First-principles data

ordered Hf$_{0.4}$Zr$_{0.2}$Ti$_{0.4}$N (space group #139), -1.5% equibiaxial strain in (001) | PET-OMat-S (machine-learned potential) | volume: 11 Å³/atom
zinc-blende CdSe (space group #216) | PBE+D3(BJ) (remark: without LO-TO splitting) | top optical phonon: 167 cm-1; vs experiment: zone-centre TO phonon 169 cm⁻¹ (zincblende, 300 K)
KCdF$_3$ (space group #221), at the lattice parameters of KZnF$_3$ | WC | Poisson's ratio (Hill average): 0.428
In4AlBN6 (space group P3m1) | r²SCAN | hole mass (harmonic mean over directions): 0.306 m_e
WP (space group #187) | GGA-PBEsol | density of states within about 0.2 eV of the Fermi level: 0.380 states/eV per atom | mean Fermi velocity: 6.848 10⁵ m/s
Fe$_2$Co$_3$PtNi$_2$ (space group #47), -1% equibiaxial strain in (001) | EAM (force field) | volume: 11 Å³/atom
NiAgIn$_2$ (space group #10) | DFT-LDA | energy of formation: -0.1 eV/atom
PtS2 (space group Pnnm) | GGA-PBEsol | energy of formation: -0.2 eV/atom; vs experiment: PtS2 (P-3m1): formation enthalpy -26 kcal/mol (298 K)
ordered Sn$_{0.5}$Ge$_{0.25}$Si$_{0.25}$ (space group #160), +1.2% equibiaxial strain in (0001) | GGA-PBEsol (remark: doubtful: so small a gap may close between the k-points) | computed band gap: 0.0 eV
FeBiBr (space group #31) | SevenNet-l3i5 (machine-learned potential) | volume: 22 Å³/atom
La$_2$SSe$_2$, two-dimensional structure | GGA-PBE | ionization energy: 6.8 eV
TiS$_2$ (space group #164), at the lattice parameters of SnS$_2$ | optB88-vdW | elastic constant C44: 10.03 GPa | Poisson's ratio (Hill average): 0.047
MgHg4S5 (space group I-4) | PBEsol+D3(BJ) (remark: doubtful: it includes the strain energy of another functional's geometry) | energy of formation: -0.5 eV/atom
CoCuSbP (space group P3m1), +2% biaxial strain in the (11-20) plane, other dimensions held | r²SCAN | density of states within about 0.2 eV of the Fermi level: 0.498 states/eV per atom | mean Fermi velocity: 5.179 10⁵ m/s | energy relative to the unstrained cell: 9.422 meV/atom | mean in-plane stress, positive in tension: 4.560 GPa
ordered CuCl$_{0.5}$I$_{0.5}$ (space group #166) | GGA-PBE | volume: 21 Å³/atom
Ga$_2$AlP$_3$ (space group #156) | mBJ | computed band gap: 2.4 eV